According to DD-RSH-CAM, F on N's site in Si2ON2 in Cmc21 has a highest thermodynamically stable charge state of 2 e and a lower end of the stable charge-state range of -2 e. According to r2SCAN+rVV10 with HSE06 band edges, a Cr interstitial in α-GeTe (remark: a lower state may be missing; a further charge may be stable; a charge may not be stable; this method missed its lab check) has a highest thermodynamically stable charge state of 2 e.